## Ti$_6$Nb$_3$Fe$_2$Co (Cmmm)
PBEsol results
mass density: 6.914 g/cm³
⟨d$_{NN}$⟩: 2.610 angstrom
a-axis lattice constant: 4.207 angstrom
length of lattice vector b: 12.55 angstrom
lattice constant c: 6.699 angstrom
mean bond length at the Co site for 8-fold coordination: 2.553 angstrom

## In$_2$Au$_4$BiSb (Pmm2)
r2SCAN results
mass density: 11.84 g/cm³
⟨d$_{NN}$⟩: 2.846 angstrom
mean bond length at the Bi site for 6-fold coordination: 2.954 angstrom
mean bond length at the Sb site for 6-fold coordination: 2.859 angstrom

## Ga$_5$SbAs$_2$Se$_3$ (Pmm2)
HSE06 results
mass density: 5.088 g/cm³
⟨d$_{NN}$⟩: 2.435 angstrom
a-axis lattice constant: 4.027 angstrom
length of lattice vector b: 11.97 angstrom
lattice constant c: 5.800 angstrom
mean bond length at the As site for 4-fold coordination: 2.469 angstrom

## iron(II) tantalate (C2/m)
HSE06 results
mass density: 7.603 g/cm³
⟨d$_{NN}$⟩: 1.880 angstrom
a-axis lattice constant: 9.845 angstrom
length of lattice vector b: 3.780 angstrom
lattice constant c: 6.653 angstrom
β (conventional cell): 115.0 °
experiment: FeTa2O6 (tapiolite, P42/mnm): density 7.9 g/cm³

## HfAg$_7$Au (Imm2)
r2SCAN results
mass density: 11.74 g/cm³
⟨d$_{NN}$⟩: 2.874 angstrom
a-axis lattice constant: 4.075 angstrom
length of lattice vector b: 8.922 angstrom
lattice constant c: 8.799 angstrom
mean bond length at the Au site for 12-fold coordination: 2.936 angstrom

## La$_2$Ni$_4$Sb$_2$CN (C2/m)
r2SCAN results
mass density: 7.822 g/cm³
⟨d$_{NN}$⟩: 2.134 angstrom
a-axis lattice constant: 12.03 angstrom
length of lattice vector b: 3.961 angstrom
lattice constant c: 6.973 angstrom
β (conventional cell): 90.80 °

## MnCuFeGe3 (Imma)
r2SCAN results
mass density: 7.130 g/cm³
⟨d$_{NN}$⟩: 2.490 angstrom
a-axis lattice constant: 8.241 angstrom
length of lattice vector b: 8.821 angstrom
lattice constant c: 5.027 angstrom
mean bond length at the Mn site for 10-fold coordination: 2.533 angstrom

## Cs$_2$WOBr$_2$Cl$_3$ (Fmm2)
r2SCAN results
mass density: 4.297 g/cm³
⟨d$_{NN}$⟩: 2.575 angstrom
a-axis lattice constant: 10.03 angstrom
length of lattice vector b: 10.50 angstrom
lattice constant c: 10.74 angstrom
average Br nearest-neighbor distance: 2.552 angstrom

## HfNb5Pd4Al6 (Amm2)
r2SCAN results
mass density: 7.491 g/cm³
⟨d$_{NN}$⟩: 2.747 angstrom
a-axis lattice constant: 5.943 angstrom
length of lattice vector b: 12.62 angstrom
lattice constant c: 7.272 angstrom
mean bond length at the Hf site for 12-fold coordination: 2.894 angstrom

## V$_6$Co$_5$Ir (Immm)
PBEsol results
mass density: 9.111 g/cm³
⟨d$_{NN}$⟩: 2.471 angstrom
a-axis lattice constant: 4.085 angstrom
length of lattice vector b: 5.775 angstrom
lattice constant c: 12.25 angstrom
mean bond length at the V site for 14-fold coordination: 2.667 angstrom

## ScTaAu$_8$ (P4/m)
r2SCAN results
mass density: 17.14 g/cm³
⟨d$_{NN}$⟩: 2.849 angstrom
a-axis lattice constant: 6.551 angstrom
lattice constant c: 4.069 angstrom
mean bond length at the Ta site for 12-fold coordination: 2.882 angstrom
mean bond length at the Sc site for 12-fold coordination: 2.912 angstrom

## Bi$_3$Sb$_3$Te$_8$ (C2/m)
r2SCAN results
mass density: 6.856 g/cm³
⟨d$_{NN}$⟩: 3.098 angstrom
β (conventional cell): 125.7 °
mean bond length at the Bi site for 6-fold coordination: 3.158 angstrom
mean bond length at the Sb site for 6-fold coordination: 3.113 angstrom

## Re$_2$WNi$_{12}$ (I4/m)
r2SCAN results
mass density: 12.44 g/cm³
⟨d$_{NN}$⟩: 2.491 angstrom
a-axis lattice constant: 5.639 angstrom
lattice constant c: 10.59 angstrom
mean bond length at the Re site for 12-fold coordination: 2.506 angstrom
mean bond length at the W site for 12-fold coordination: 2.520 angstrom

## PtCoRh$_4$Al$_6$ (Amm2)
PBEsol results
mass density: 8.773 g/cm³
⟨d$_{NN}$⟩: 2.532 angstrom
a-axis lattice constant: 6.223 angstrom
length of lattice vector b: 4.096 angstrom
lattice constant c: 12.29 angstrom
mean bond length at the Co site for 8-fold coordination: 2.520 angstrom

## ordered BeHg$_{0.5}$Zn$_{0.5}$Te$_{0.5}$Se$_{1.5}$ (Cm)
r2SCAN results
mass density: 5.883 g/cm³
⟨d$_{NN}$⟩: 2.390 angstrom
a-axis lattice constant: 27.63 angstrom
length of lattice vector b: 3.978 angstrom
lattice constant c: 6.876 angstrom
β (conventional cell): 104.3 °

## Ba$_2$Au$_6$Tl$_3$In$_3$ (Pm)
r2SCAN results
mass density: 11.27 g/cm³
⟨d$_{NN}$⟩: 2.908 angstrom
a-axis lattice constant: 8.072 angstrom
length of lattice vector b: 4.707 angstrom
lattice constant c: 9.357 angstrom
β (conventional cell): 90.31 °

## SrCa$_2$In$_4$O$_9$ (R32)
HSE06 results
mass density: 5.688 g/cm³
⟨d$_{NN}$⟩: 2.185 angstrom
a-axis lattice constant: 5.687 angstrom
lattice constant c: 24.11 angstrom
mean bond length at the Sr site for 3-fold coordination: 2.400 angstrom
mean bond length at the Ca site for 3-fold coordination: 2.368 angstrom

## Ba$_4$CuAgAu$_2$O$_8$ (I4/mmm)
r2SCAN results
mass density: 7.345 g/cm³
⟨d$_{NN}$⟩: 2.155 angstrom
a-axis lattice constant: 5.548 angstrom
lattice constant c: 18.26 angstrom
mean bond length at the Cu site for 4-fold coordination: 1.874 angstrom
mean bond length at the Ag site for 4-fold coordination: 2.049 angstrom

## ordered TaMo$_{0.5}$W$_{0.5}$S$_{1.5}$Se$_{2.5}$ (Cm)
r²SCAN+D3(BJ) results
mass density: 7.689 g/cm³
⟨d$_{NN}$⟩: 2.480 angstrom
a-axis lattice constant: 26.04 angstrom
length of lattice vector b: 3.329 angstrom
lattice constant c: 5.778 angstrom
β (conventional cell): 102.4 °

## ordered TiRhAs$_{0.75}$P$_{0.25}$ (P$\bar{4}$3m)
HSE06 results
mass density: 7.342 g/cm³
⟨d$_{NN}$⟩: 2.496 angstrom
a-axis lattice constant: 5.791 angstrom
mean bond length at the As site for 4-fold coordination: 2.520 angstrom
mean bond length at the P site for 4-fold coordination: 2.472 angstrom

## Sn2SeTe (I41/amd)
r2SCAN results
mass density: 6.173 g/cm³
⟨d$_{NN}$⟩: 3.012 angstrom
a-axis lattice constant: 6.217 angstrom
lattice constant c: 12.36 angstrom
mean bond length at the Sn site for 6-fold coordination: 3.104 angstrom

## ZnIn$_2$SnN$_4$ (Pmm2)
PBEsol results
mass density: 6.716 g/cm³
⟨d$_{NN}$⟩: 2.067 angstrom
a-axis lattice constant: 3.456 angstrom
length of lattice vector b: 6.924 angstrom
lattice constant c: 4.853 angstrom
mean bond length at the In site for 4-fold coordination: 2.157 angstrom

## Pt$_4$TiSi$_3$ (Cmm2)
r2SCAN results
mass density: 12.65 g/cm³
⟨d$_{NN}$⟩: 2.510 angstrom
lattice constant c: 5.127 angstrom

## Ir2Ni10Cu3Au (Pmmm)
PBEsol results
mass density: 12.27 g/cm³
⟨d$_{NN}$⟩: 2.493 angstrom
a-axis lattice constant: 5.055 angstrom
length of lattice vector b: 5.150 angstrom
lattice constant c: 7.064 angstrom
mean bond length at the Cu site for 12-fold coordination: 2.522 angstrom

## Pb8Sn2S8TeSe (Amm2)
HSE06 results
mass density: 6.986 g/cm³
⟨d$_{NN}$⟩: 2.816 angstrom
a-axis lattice constant: 6.000 angstrom
length of lattice vector b: 6.001 angstrom
lattice constant c: 31.14 angstrom
mean bond length at the Se site for 6-fold coordination: 3.127 angstrom

## Ti$_8$CdCu$_3$ (C2/m)
r2SCAN results
mass density: 5.928 g/cm³
⟨d$_{NN}$⟩: 2.730 angstrom
a-axis lattice constant: 8.370 angstrom
length of lattice vector b: 8.350 angstrom
lattice constant c: 5.880 angstrom
β (conventional cell): 110.8 °

## B$_2$Al$_8$P$_2$Sb$_7$As (Pm)
r2SCAN results
mass density: 4.124 g/cm³
⟨d$_{NN}$⟩: 2.441 angstrom
a-axis lattice constant: 7.106 angstrom
length of lattice vector b: 4.103 angstrom
lattice constant c: 17.10 angstrom
β (conventional cell): 97.93 °

## ordered Hf$_{0.2}$Zr$_{0.7}$Ti$_{0.1}$Zn (I4mm)
r2SCAN results
mass density: 7.871 g/cm³
⟨d$_{NN}$⟩: 2.833 angstrom
a-axis lattice constant: 4.656 angstrom
lattice constant c: 33.03 angstrom
mean bond length at the Zr site for 8-fold coordination: 2.866 angstrom
mean bond length at the Ti site for 8-fold coordination: 2.805 angstrom

## RhPd4Pt4 (Cm)
r2SCAN results
mass density: 16.18 g/cm³
⟨d$_{NN}$⟩: 2.742 angstrom
a-axis lattice constant: 11.72 angstrom
length of lattice vector b: 3.913 angstrom
lattice constant c: 8.275 angstrom
β (conventional cell): 134.9 °

## Zr$_8$Zn$_2$CdInC$_4$ (Imm2)
r2SCAN results
mass density: 6.633 g/cm³
⟨d$_{NN}$⟩: 2.496 angstrom
a-axis lattice constant: 3.331 angstrom
length of lattice vector b: 29.58 angstrom
lattice constant c: 5.773 angstrom
mean bond length at the In site for 12-fold coordination: 3.266 angstrom

## Tl3In5Te4 (P3m1)
r2SCAN results
mass density: 7.012 g/cm³
⟨d$_{NN}$⟩: 3.133 angstrom
a-axis lattice constant: 9.335 angstrom
lattice constant c: 5.327 angstrom
mean bond length at the In site for 6-fold coordination: 3.205 angstrom
mean bond length at the Tl site for 6-fold coordination: 3.327 angstrom

## Li$_2$RaGeTeSe$_3$ (Cm)
HSE06 results
mass density: 4.955 g/cm³
⟨d$_{NN}$⟩: 2.574 angstrom
a-axis lattice constant: 8.825 angstrom
length of lattice vector b: 9.965 angstrom
lattice constant c: 6.724 angstrom
β (conventional cell): 129.9 °